Simulation summary

K3Ca3IO8 [R-3m] / DFT (r2SCAN) / splitting of the top two valence bands: 0.00 eV
monoclinic Pm$_{2}$LaRb$_{3}$S$_{6}$ [No. 12] / r2SCAN+rVV10 / splitting of the top two valence bands: 0.00 eV
monoclinic Cd$_{2}$Mg$_{2}$TeSe$_{3}$ [No. 5] / r2SCAN+rVV10 / splitting of the top two valence bands: 0.00 eV
orthorhombic GaAgLa$_{2}$Se$_{5}$ [No. 36] / r2SCAN+rVV10 / splitting of the top two valence bands: 0.00 eV
monoclinic Ga$_{2}$Li$_{2}$Se$_{3}$S [No. 5] / DFT (r2SCAN) / splitting of the top two valence bands: 0.14 eV
monoclinic La$_{2}$O$_{5}$C [No. 15] / DFT (r2SCAN) / splitting of the top two valence bands: 0.00 eV
IrPS [Pca21] / DFT (r2SCAN) / splitting of the top two valence bands: 0.00 eV
ZnCO3 [Pnma] / DFT (r2SCAN) / splitting of the top two valence bands: 0.00 eV
monoclinic BiAgSrSe$_{3}$ [No. 11] / r2SCAN+rVV10 / splitting of the top two valence bands: 0.25 eV
Cs2CaTa2O7 [I4/mmm] / DFT (r2SCAN) / splitting of the top two valence bands: 0.00 eV
trigonal V$_{3}$AgO$_{8}$ [No. 164] / DFT (r2SCAN) / splitting of the top two valence bands: 0.00 eV
monoclinic K$_{2}$B$_{2}$Se$_{7}$ [No. 15] / r2SCAN+rVV10 / splitting of the top two valence bands: 0.12 eV
monoclinic C$_{3}$H$_{3}$O$_{3}$F$_{4}$ [No. 15] / r2SCAN+rVV10 / splitting of the top two valence bands: 0.00 eV
monoclinic C$_{3}$H$_{7}$NO$_{5}$ [No. 14] / r2SCAN+rVV10 / splitting of the top two valence bands: 0.00 eV
HgCdTe2 [Cm] / r2SCAN+rVV10 / splitting of the top two valence bands: 0.00 eV
tetragonal SrCs$_{2}$H$_{4}$ [No. 139] / r2SCAN+rVV10 / splitting of the top two valence bands: 0.26 eV